Within r²SCAN, orthorhombic Ag$_2$HgCdF$_8$ [No. 22] is found to have a magnitude of the Ag spin magnetic moment with spin-orbit coupling of 0.57 μ_B and a net spin moment with SOC of 1.98 μB per formula unit.
NiIr [Pnma] was studied in r²SCAN, where its magnitude of the Ni spin magnetic moment with spin-orbit coupling equals 0.21 μ_B, its magnitude of the Ir spin magnetic moment with spin-orbit coupling equals 0.10 μ_B and its net spin moment with SOC equals 0.29 μB per formula unit.